First-principles data

Compound & Space group & Theory & Result \\
\hline
ZnPtRuNb & I$\bar{4}$m2 & r2SCAN meta-GGA & number of 4d electrons per niobium atom in filled states 4.2; normalized first moment of the occupied Nb 4d projected density of states about E$_{F}$ -3.18 eV; number of 4d electrons per ruthenium atom in filled states 7.5; normalized first moment of the occupied Ru 4d projected density of states about E$_{F}$ -2.32 eV; number of 5d electrons per platinum atom in filled states 8.9; normalized first moment of the occupied Pt 5d projected density of states about E$_{F}$ -4.18 eV \\
Ga$_{2}$Pt$_{2}$Ba$_{3}$ & Immm & r2SCAN meta-GGA & number of 4p electrons per gallium atom in filled states 2.6; normalized first moment of the occupied Ga 4p projected density of states about E$_{F}$ -2.30 eV \\
PuY$_{2}$Tl$_{3}$Se$_{6}$ & C2/m & r²SCAN+rVV10 & number of 6s electrons per thallium atom in filled states 1.9; thallium 6s band centre (filled states only, valence band top at zero) -4.77 eV; number of 6p electrons per thallium atom in filled states 0.9; number of 4d electrons per yttrium atom in filled states 1.7; number of 6d electrons per plutonium atom in filled states 2.1; number of 5f electrons per plutonium atom in filled states 5.3 \\
SnInSb$_{2}$ & R$\bar{3}$m & r²SCAN+rVV10 & number of 5s electrons per antimony atom in filled states 1.6; normalized first moment of the occupied Sb 5s projected density of states about E$_{F}$ -9.01 eV; number of 5p electrons per antimony atom in filled states 3.4; normalized first moment of the occupied Sb 5p projected density of states about E$_{F}$ -2.70 eV \\
Au$_{5}$Ir$_{2}$La$_{4}$ & P2/m & r2SCAN meta-GGA & number of 5d electrons per lanthanum atom in filled states 2.1; normalized first moment of the occupied La 5d projected density of states about E$_{F}$ -2.96 eV; number of 4f electrons per lanthanum atom in filled states 0.2; normalized first moment of the occupied La 4f projected density of states about E$_{F}$ -2.40 eV; number of 5d electrons per iridium atom in filled states 8.1; normalized first moment of the occupied Ir 5d projected density of states about E$_{F}$ -2.49 eV \\
Mg2Ag2Al & C2/c & r2SCAN meta-GGA & number of 4d electrons per silver atom in filled states 9.8; normalized first moment of the occupied Ag 4d projected density of states about E$_{F}$ -5.52 eV; number of 3p electrons per aluminum atom in filled states 3.3; normalized first moment of the occupied Al 3p projected density of states about E$_{F}$ -2.83 eV \\
KGaH3BP2O10 & C2/c & r2SCAN meta-GGA & number of 3p electrons per potassium atom in filled states 6.0; potassium 3p band centre (filled states only, valence band top at zero) -10.42 eV; number of 4s electrons per gallium atom in filled states 0.5; gallium 4s band centre (filled states only, valence band top at zero) -7.17 eV; number of 4p electrons per gallium atom in filled states 0.8; gallium 4p band centre (filled states only, valence band top at zero) -4.88 eV \\
Ce2NpTaN6 & P21/c & r2SCAN meta-GGA & number of 5d electrons per cerium atom in filled states 1.4; normalized first moment of the occupied Ce 5d projected density of states about E$_{F}$ -3.55 eV; number of 4f electrons per cerium atom in filled states 1.0; normalized first moment of the occupied Ce 4f projected density of states about E$_{F}$ -1.20 eV; number of 6d electrons per neptunium atom in filled states 1.8; normalized first moment of the occupied Np 6d projected density of states about E$_{F}$ -4.14 eV \\
BaGa2SiS6 & P1 & r2SCAN meta-GGA & number of 5p electrons per barium atom in filled states 6.0; barium 5p band centre (filled states only, valence band top at zero) -12.26 eV; number of 4s electrons per gallium atom in filled states 1.0; gallium 4s band centre (filled states only, valence band top at zero) -7.25 eV; number of 4p electrons per gallium atom in filled states 1.7; number of 3p electrons per silicon atom in filled states 2.2 \\
Mg2NbIr3 & Cmmm & r2SCAN meta-GGA & number of 4d electrons per niobium atom in filled states 4.1; normalized first moment of the occupied Nb 4d projected density of states about E$_{F}$ -4.23 eV; number of 5d electrons per iridium atom in filled states 8.2; normalized first moment of the occupied Ir 5d projected density of states about E$_{F}$ -3.43 eV \\
K2Mo2O7 & C2/m & r2SCAN meta-GGA & number of 3p electrons per potassium atom in filled states 6.0; potassium 3p band centre (filled states only, valence band top at zero) -10.25 eV; number of 4d electrons per molybdenum atom in filled states 3.4; molybdenum 4d band centre (filled states only, valence band top at zero) -3.08 eV; number of 2p electrons per oxygen atom in filled states 4.8; oxygen 2p band centre (filled states only, valence band top at zero) -1.47 eV \\
AuScBa & P4/nmm & r2SCAN meta-GGA & number of 5p electrons per barium atom in filled states 6.0; normalized first moment of the occupied Ba 5p projected density of states about E$_{F}$ -14.13 eV; number of 3d electrons per scandium atom in filled states 1.9; normalized first moment of the occupied Sc 3d projected density of states about E$_{F}$ -1.60 eV; number of 5d electrons per gold atom in filled states 9.6; normalized first moment of the occupied Au 5d projected density of states about E$_{F}$ -5.02 eV \\
NbHfTe$_{4}$ & P$\bar{3}$m1 & r²SCAN+rVV10 & number of 5d electrons per hafnium atom in filled states 2.9; number of 4d electrons per niobium atom in filled states 4.3; normalized first moment of the occupied Nb 4d projected density of states about E$_{F}$ -2.67 eV; number of 5s electrons per tellurium atom in filled states 1.8; normalized first moment of the occupied Te 5s projected density of states about E$_{F}$ -11.40 eV; number of 5p electrons per tellurium atom in filled states 4.3 \\
GeSb2Se4 & R3m & r²SCAN+rVV10 & number of 4p electrons per selenium atom in filled states 4.4; selenium 4p band centre (filled states only, valence band top at zero) -3.44 eV \\
In$_{2}$Au$_{8}$Cu$_{3}$ & Cmmm & r2SCAN meta-GGA & number of 5p electrons per indium atom in filled states 2.1; normalized first moment of the occupied In 5p projected density of states about E$_{F}$ -3.78 eV \\
YbCsI$_{3}$ & Pnma & r²SCAN+rVV10 & number of 5p electrons per cesium atom in filled states 6.0; cesium 5p band centre (filled states only, valence band top at zero) -10.24 eV; number of 5d electrons per ytterbium atom in filled states 1.5; number of 4f electrons per ytterbium atom in filled states 14; ytterbium 4f band centre (filled states only, valence band top at zero) -0.07 eV; number of 5p electrons per iodine atom in filled states 5.4 \\